First-principles data

Within transition-state theory on r2SCAN+rVV10, the reaction O-H* + SiMe3Cl → O-SiMe3* + HCl (first ligand exchange) on amorphous SiO₂ with a surface OH concentration of 4.1 per nm² (lateral cell area of 1.45 nm²) (remark: this method missed its lab check on barriers; one patch of a glass that a learned potential made; the reference surface relaxed to a lower form) is found to have a log10 of the rate constant of crossing the barrier in s⁻¹ (from the adsorbed state, 300 °C) of 0.3 and a log10 of the rate constant of crossing the barrier in s⁻¹ (from the adsorbed state, 400 °C) of 2.0.
Within transition-state theory on HSE06-D3(BJ)//r2SCAN+rVV10 with a ωB97M-V cluster correction, the reaction SiH3Cl(g) → SiH3* + Cl* (dissociative adsorption) at two bonded surface atoms (bare Si and bare Si) on H-covered Si(110) surface, apart from the reacting sites (lateral cell area of 1.25 nm²) (remark: r2SCAN+rVV10 missed its lab check on barriers) is found to have a log10 of the rate constant of crossing the barrier in s⁻¹ (from the adsorbed state, 800 °C) of 10.8 and a log10 of the rate constant of crossing the barrier in s⁻¹ (from the adsorbed state, 1000 °C) of 11.0.
The reaction Si2H5* + H* → SiH2* + SiH4(g) (elimination from an adsorbed fragment; the group's SiH3 leaves with the other site's H, and its Si atom bonds to that site) at two bonded surface atoms (Ge-Si2H5 and Ge-H) on otherwise H-covered Si(110) (1.25 nm² cell) was studied in transition-state theory on HSE06-D3(BJ)//r2SCAN+rVV10 with a CCSD(T) cluster correction (remark: not checked against measurements; a lower path may exist), where its log10 of the rate constant of crossing the barrier in s⁻¹ (400 °C) equals -6.7, its log10 of the rate constant of crossing the barrier in s⁻¹ (600 °C) equals -1.9, its log10 of the rate constant of crossing the barrier in s⁻¹ (800 °C) equals 1.1 and its log10 of the rate constant of crossing the barrier in s⁻¹ (1000 °C) equals 3.1.